Simulation summary

[r2SCAN+D3(BJ)] VNbO₄ (space group #51): formation energy = -2.63 eV/atom
[r2SCAN+D3(BJ)] Li3Al2GaO6 (space group Cm) (remark: doubtful: it includes the strain energy of another functional's geometry): formation energy = -2.49 eV/atom
[PET-OMat-S (machine-learned potential)] AgHg₂TlS₄ (space group #121): formation energy = -0.14 eV/atom
[WC] HfS₂ (space group #227) (remark: doubtful: it includes the strain energy of another functional's geometry): formation energy = -1.61 eV/atom
[DFT (LDA)] Au8Al (space group I4/mmm) (remark: doubtful: it includes the strain energy of another functional's geometry): formation energy = -0.12 eV/atom
[optB88-vdW] Na₄C₄PN₃ (space group #42) (remark: doubtful: it includes the strain energy of another functional's geometry): formation energy = -0.11 eV/atom
[DFT-PBEsol] Ca₂Ni₂Ga₃ (space group #12): formation energy = -0.50 eV/atom
[OFR2] BaMgGa3 (space group I-4m2) (remark: doubtful: it includes the strain energy of another functional's geometry): formation energy = -0.44 eV/atom
[r2SCAN+SOC] Pb₄CdS₅ (space group #71) (remark: doubtful: it includes the strain energy of another functional's geometry): formation energy = -0.59 eV/atom
[DFT-r2SCAN] Fe₂Co₃Ga (space group #164): formation energy = -0.27 eV/atom
[DFT-PBEsol] Sr4Ag2Cu2Bi3As (space group Imm2): formation energy = -0.59 eV/atom
[GAM] Zr₅Sc₃Fe₂Co₆ (space group #5) (remark: doubtful: it includes the strain energy of another functional's geometry): formation energy = -0.08 eV/atom
[PET-OMAD-S (machine-learned potential)] Hf4TiN5 (space group I4/m): formation energy = -1.93 eV/atom
[SevenNet-l3i5 (machine-learned potential)] Mn₂Co₃Ge (space group #65): formation energy = -0.12 eV/atom
[MS-B86bl] Ca₄Pt₃ (space group #166): formation energy = -0.69 eV/atom
[r2SCAN+D3(BJ)-ATM] CuGe₂P₃ (space group #9): formation energy = -0.14 eV/atom
[SCAN+rVV10] Mn3Si2 (space group R-3m) (remark: doubtful: it includes the strain energy of another functional's geometry): formation energy = -0.16 eV/atom
[r2SCAN+SOC] Ca2C2At (space group C2/c) (remark: doubtful: it includes the strain energy of another functional's geometry): formation energy = -0.60 eV/atom
[DFT-PBEsol] Mn3Ir (space group Pm-3m): formation energy = -0.09 eV/atom
[OFR2] Ti₃InN (space group #12) (remark: doubtful: it includes the strain energy of another functional's geometry): formation energy = -0.96 eV/atom
[DFT-r2SCAN] ordered Mg₀.₅Zn₁.₅Rh (space group #11): formation energy = -0.42 eV/atom
[TPSS] Sr2HfPbO6 (space group P21/c) (remark: doubtful: it includes the strain energy of another functional's geometry): formation energy = -2.60 eV/atom
[PET-OMat-S (machine-learned potential)] ordered Rh₂Al₁.₅Ga₀.₅Ge (space group #8): formation energy = -0.63 eV/atom
[DFT-PBEsol] Ta₂InSe₂S₂ (space group #44): formation energy = -0.91 eV/atom
[r2SCAN+D3(BJ)-ATM] Hf₂Ti₂VSe₁₀ (space group #12), nanosheet, 1L (remark: doubtful: it includes the strain energy of another functional's geometry): formation energy = -1.22 eV/atom
[PBEsol+D3] Li₅SbO₅ (space group #12) (remark: doubtful: it includes the strain energy of another functional's geometry): formation energy = -1.98 eV/atom
[revTPSS] Al₄NPAs₂ (space group #25) (remark: doubtful: it includes the strain energy of another functional's geometry): formation energy = -0.54 eV/atom
[DFT-HSE06] BiTaO₄ (space group #2) (remark: doubtful: it includes the strain energy of another functional's geometry): formation energy = -2.25 eV/atom
[DFT-HSE06] Sc₆S₅ (space group #12) (remark: doubtful: it includes the strain energy of another functional's geometry): formation energy = -1.87 eV/atom
[DFT-r2SCAN] MoGe2 (space group P6222): formation energy = -0.06 eV/atom
[DFT-r2SCAN] Fe₄CoGa (space group #8): formation energy = -0.14 eV/atom
[DFT-HSE06] Sn₂SiSe₄ (space group #8): formation energy = -0.42 eV/atom